At the the study of a defect in DD-RSH-CAM (with r2SCAN+rVV10's lattice and size correction) level, a missing Se atom in rhombohedral Cd$_{3}$In$_{2}$Se$_{6}$ (R3, No. 146) shows a depth of the deepest anion vacancy level from the nearest band edge (DD-RSH-CAM) of 1.02 eV.